DFT results

cubic potassium tantalum niobium oxide K2TaNbO6 [No. 225], Ba on the K site, 1 in 8 by DFT (r2SCAN) (remark: doubtful: two programs disagree under PBEsol) -> substitution energy -2.3 eV